Computed values

reaction Ta(N(CH3)2)2* → Ta(N(CH3)2)* + N(CH3)2* on N-terminated ε-TaN(10-11) by harmonic transition-state theory on r2SCAN+rVV10//rev-vdW-DF2 (remark: the same calculation in rev-vdW-DF2 missed its lab check on barriers) → log₁₀ of the forward rate constant kf (s⁻¹) at 200 °C 1.9, log₁₀ of the forward rate constant kf (s⁻¹) at 300 °C 3.8, log₁₀ of the forward rate constant kf (s⁻¹) at 400 °C 5.1, log10 of the backward rate constant in site⁻¹ s⁻¹ at 300 °C and unit coverages 4.6
wurtzite GaN, Ga-site Re, M_tot = 0 μ_B at q = +4, M_tot = 1 μ_B at q = +3 by r²SCAN (remark: an unsure charge correction; one charge would lose its carrier to a band; such energies were too low in their lab check) → Eem for electron capture at q = +4 (vertical, if radiative) 2.01 eV, Franck-Condon photoionization energy for hole release from charge +4 0.35 eV
gaseous Rh(NH2)2⁻, triplet, anion of: diamidorhodium by ωB97X-D3(BJ) (remark: a ground state's spin is unsure) → zero point energy (ZPE) 1.269 eV, highest harmonic frequency 3623 1/cm
amorphous mixed oxide of indium, gallium and zinc in the atomic proportions 1:3:6, O atom (bonded to 2 Ga and 1 Zn; 3.08 Å from the defect) at an O vacancy (charge 0; the missing O was bonded to 1 In, 1 Ga and 1 Zn; nearest metals Ga at 1.7 Å, In at 1.8 Å, Zn at 2.5 Å, Zn at 3.3 Å and Zn at 3.5 Å) by HSE06 on r2SCAN geometries (remark: such values missed their lab check; a learned potential made the glass) → ¹⁷O QCC (C_Q) 5.53 MHz
MoSi₂ in I4/mmm, freestanding [110]-oriented nanowire, 0.95 nm in diameter,, 24 atoms/cell, cell formula Mo₈Si₁₆ by r²SCAN (remark: partly reconstructed from the ideal cut; magnetic here, unlike the bulk, perhaps spuriously; functionals differ widely on its moments; another spin state competes) → density of states at the Fermi level 0.563 states/(eV atom)
pristine TiN(100) surface, reaction BH3 → BH2* + H* (dissociative adsorption), in-plane supercell area 1.16 nm² by RPBE//r2SCAN+rVV10 (remark: r2SCAN+rVV10 missed its lab check on barriers; its electronic state is in doubt) → Ea (relative to the adsorbed state) 1.61 eV
α-cristobalite SiO2(101) with 4.9 F per nm², N atom (bonded to H and 2 C, and to Si of the surface) of intact adsorbed HNMe2, coverage 0.61 per nm² by PBEsol ΔSCF on r2SCAN+rVV10 geometries (remark: its lab check passed, but had no case like this) → EB(N 1s) (adsorbate-free surface E_vac = 0, calibrated to one experimental line) 407.04 eV
zinc blende AlN with Ca on 16.7% of the cation sites and V on 8.33% of the cation sites, stress-free, one quasi-random Al36Ca8V4N48 cell by r2SCAN+rVV10 (remark: not checked against measurements) → cell length a 4.511 Å
a shorted capacitor of polar (Pca21) HfO2 (111) between Pt(111) electrodes, 6 cation planes thick, fcc Pt strained to fit the film, abrupt single-domain model, polarization counted from cubic fluorite by r2SCAN+rVV10 (remark: not checked against measurements; an electrode reconstructed) → electric field across the film thickness (negative when opposing the polarisation) 0.8 MV/cm
bond scission of adsorbed CF₃ that gives CF₂* and F* on cobalt (0001) by optB88-vdW//rev-vdW-DF2 (remark: the same calculation in rev-vdW-DF2 missed its lab check) → barrier height from the adsorbed reactant to the transition state 0.19 eV
hydroxyl-covered (0001) face of alpha-Al₂O₃ with 15.3 bridged OH groups/nm², band of the symmetric C-H stretch of CH3 bonded to O (one mode per cell) at the reacting site after the step O-H* + Hf(MeCp)2Me(OMe) → O-Hf(MeCp)2(OMe)* + CH4, 1.4 nm² per periodic cell by GGA-PBEsol (remark: not checked against measurements; the product may have lower forms) → IR band intensity per simulation cell (electric field along the surface normal) 0.8 km/mol
Ni replacing Si at the Σ5 (310) symmetric tilt boundary about [001] in fluorite-structured NiSi₂, antisite on the Si sublattice, 2.1 Å from the boundary plane, areal density 1/0.92 nm⁻² by r²SCAN (remark: not checked against measurements) → E_seg relative to a substitutional site in bulk NiSi₂ (negative if bound) 0.26 eV
amorphous oxide of In and Ga in the atomic ratio 1:5, Ga atom (neighbours O at 1.86, 1.89 and 1.94 Å; nearest metal In at 2.99 Å; 2.01 Å from the defect) with the most spin in its sphere at an O vacancy holding one H (charge 0; as H on metal; the missing O was bonded to 1 In and 2 Ga; nearest metals Ga at 1.8 Å, Ga at 2.0 Å, In at 2.1 Å, Ga at 3.6 Å and Ga at 3.6 Å) by HSE06 on r2SCAN geometries (remark: not checked against measurements; a learned potential made the glass; it may ionize in a larger cell; this method's Ga and In couplings were 30 to 70% too small in two measured radicals; the isotropic part lacks core polarization; this form is never the stable one in HSE06) → ⁶⁹Ga Fermi-contact hyperfine constant 4004 MHz, principal ⁶⁹Ga hyperfine coupling constant of smallest magnitude 3927 MHz, intermediate-magnitude principal value of the ⁶⁹Ga hyperfine tensor 3931 MHz, ⁶⁹Ga hyperfine tensor eigenvalue of greatest magnitude 4154 MHz
CaTiO₃ perovskite, (001) film, -3% epitaxial strain, Pm phase by HSE06 on r2SCAN+rVV10 geometries (remark: not checked against measurements) → calculated band gap Eg 4.3 eV
amorphous InGaZnO4 (cooled at 270 K/ps), O atom (bonded to 1 In and 2 Ga at 1.84 to 2.18 Å), defect-free, quenched sample 4 by HSE06 on r2SCAN geometries (remark: such values missed their lab check; a learned potential made the glass) → ¹⁷O QCC (C_Q) 6.21 MHz
bare (111)-oriented iridium surface, O atom (in MoO2; bonded to Mo, and to Ir of the surface) of the adsorbed product of the step MoO2Cl* → MoO2* + Cl* (earlier: MoO2Cl2 dissociates at its bond to Cl), surface concentration Γ = 0.98 nm⁻² by r2SCAN on r2SCAN+rVV10 geometries (remark: the product may have lower forms) → ground-state Bader charge of O -0.89 e, Bader charge on core-ionised O, counting the hole's positive charge -0.65 e, screening electrons gained by the adsorbate with the core hole (Bader count, which overstates charge transfer) 0.88